{"formula": "Ca1 Pd4 Sr2 Zn3", "sg": "P-4m2", "xc": "r2SCAN meta-GGA", "d_NN(Pd–Zn) [angstrom]": 2.54, "d_NN(Ca–Pd) [angstrom]": 2.79, "d_NN(Sr–Zn) [angstrom]": 3.31}
{"formula": "C5H10N2O6", "sg": "P21", "xc": "r2SCAN+rVV10", "d_NN(H–O) [angstrom]": 0.99, "d_NN(H–N) [angstrom]": 1.01, "d_NN(C–H) [angstrom]": 1.09, "d_NN(C–O) [angstrom]": 1.22}
{"formula": "La2I5Cl", "sg": "Pm", "xc": "r2SCAN+rVV10", "d_NN(La–Cl) [angstrom]": 2.90, "d_NN(La–I) [angstrom]": 3.25}
{"formula": "Hg4 Mn1 Te5", "sg": "I-4", "xc": "r2SCAN+rVV10", "d_NN(Mn–Te) [angstrom]": 2.71, "d_NN(Hg–Te) [angstrom]": 2.82}
{"formula": "Cr1 Mn4 S8", "sg": "R-3m", "xc": "r2SCAN meta-GGA", "d_NN(Mn–S) [angstrom]": 2.38, "d_NN(Cr–S) [angstrom]": 2.43}
{"formula": "F2 K1 Nb1 O2", "sg": "P21/m", "xc": "r2SCAN meta-GGA", "d_NN(Nb–O) [angstrom]": 1.80, "d_NN(Nb–F) [angstrom]": 2.01, "d_NN(K–F) [angstrom]": 2.59}
{"formula": "Rh9 Si2 Ti3 Y3", "sg": "P-62m", "xc": "r2SCAN meta-GGA", "d_NN(Rh–Si) [angstrom]": 2.39, "d_NN(Ti–Rh) [angstrom]": 2.57, "d_NN(Y–Rh) [angstrom]": 2.94}
{"formula": "Co1 Fe2 Ir5", "sg": "I4/mmm", "xc": "r2SCAN meta-GGA", "d_NN(Co–Ir) [angstrom]": 2.66, "d_NN(Fe–Ir) [angstrom]": 2.66, "shortest Ir–Ir bond length [angstrom]": 2.66}